{"compound": "LuPd2Sb", "space_group": "Fm-3m", "method": "DFT (r2SCAN)", "density [g/cm³]": 11.28, "energy above competing phases [meV/atom]": 114, "cohesive energy [eV/atom]": 4.64, "states at Fermi level [per eV per atom]": 0.26}
{"compound": "InI2Cl", "space_group": "I4/mmm", "method": "r2SCAN+rVV10", "density [g/cm³]": 4.85, "energy above competing phases [meV/atom]": 168, "cohesive energy [eV/atom]": 2.44}
{"compound": "Cs2NaRhCl6", "space_group": "Fm-3m", "method": "r2SCAN+rVV10", "density [g/cm³]": 3.79, "energy above competing phases [meV/atom]": -4, "cohesive energy [eV/atom]": 3.44}
{"compound": "Na2BaTiS4", "space_group": "I-42d", "method": "DFT-PBEsol", "density [g/cm³]": 3.15}
{"compound": "InBiSe2S", "space_group": "R3m", "method": "r2SCAN+rVV10", "density [g/cm³]": 6.53, "energy above competing phases [meV/atom]": 24, "cohesive energy [eV/atom]": 3.30}
{"compound": "LiPt3", "space_group": "P-6m2", "method": "DFT (r2SCAN)", "density [g/cm³]": 16.88, "cohesive energy [eV/atom]": 4.93, "states at Fermi level [per eV per atom]": 0.873}
{"compound": "KB5C", "space_group": "P4mm", "method": "DFT (r2SCAN)", "density [g/cm³]": 2.49, "energy above competing phases [meV/atom]": -58, "cohesive energy [eV/atom]": 5.83}
{"compound": "BiAuNa", "space_group": "F-43m", "method": "r2SCAN+rVV10", "density [g/cm³]": 9.39, "energy above competing phases [meV/atom]": 25, "cohesive energy [eV/atom]": 2.77, "states at Fermi level [per eV per atom]": 0.44}
{"compound": "SnAg2Mg", "space_group": "Fm-3m", "method": "DFT (r2SCAN)", "density [g/cm³]": 7.65, "cohesive energy [eV/atom]": 2.71, "states at Fermi level [per eV per atom]": 0.306}
{"compound": "SbSO4F", "space_group": "P-1", "method": "r2SCAN+rVV10", "density [g/cm³]": 3.99, "cohesive energy [eV/atom]": 4.23}
{"compound": "InPd3Mg", "space_group": "I4mm", "method": "DFT-PBEsol", "density [g/cm³]": 9.54, "states at Fermi level [per eV per atom]": 0.40}
{"compound": "GaEr3S6", "space_group": "Cmc21", "expt.": "density = 5.83 g/cm³ (orthorhombic, X-ray density)", "method": "DFT (r2SCAN)", "density [g/cm³]": 5.71, "energy above competing phases [meV/atom]": 1}